Simulation summary

| Crystal | Space group | System | Theory | Remark | Result |
|---|---|---|---|---|---|
| HfSn4Se10 | No. 164 | (0001) biaxial strain, ε_∥ = +1%, ε_⊥ = 0 | rev-vdW-DF2 | - | m_h* (harmonic average over directions) 0.570 m_e; energy relative to the unstrained structure 1.966 meV atom⁻¹; half-trace of the in-plane stress tensor (compression negative) 1.233 GPa |
| Tl2SiS3 | No. 12 | - | r2SCAN | - | m_h* (harmonic average over directions) 0.668 m_e |
| Ba2Sr2Se3Te | I4/mmm | - | GLLB-SC | doubtful | m_h* (harmonic average over directions) 0.492 m_e |
| sulfur (S) | No. 15 | at 4 gigapascals | r2SCAN+D3(BJ) | - | m_h* (harmonic average over directions) 1.322 m_e |
| KBaSb | F-43m | - | r2SCAN | doubtful | m_h* (harmonic average over directions) 1.188 m_e |
| C19H14F6N2 | P-1 | at 1.5 GPa | r2SCAN+D3(BJ) | doubtful: the cell isn't fully relaxed | m_h* (harmonic average over directions) 3.609 m_e |
| Pb3Hg4STe6 | No. 160 | - | r2SCAN | doubtful: the gap is so narrow that the bands may be inverted | m_h* (harmonic average over directions) 0.126 m_e |
| SrSnZr2O6 | No. 146 | at 16 gigapascals | r2SCAN | - | m_h* (harmonic average over directions) 2.107 m_e |
| NbSeSH | No. 160 | - | TM | - | m_h* (harmonic average over directions) 0.806 m_e |
| Sr2ZrTiO6 | No. 12 | - | r2SCAN | doubtful | m_h* (harmonic average over directions) 1.952 m_e |
| cadmium diphosphide (CdP2) | No. 33 | (100) biaxial strain, ε_∥ = +2%, ε_⊥ = 0 | optB88-vdW | - | m_h* (harmonic average over directions) 0.600 m_e |
| cadmium metagermanate (CdGeO3) | No. 167 | - | r2SCAN | - | m_h* (harmonic average over directions) 1.917 m_e; median optical transition energy 9.653 eV |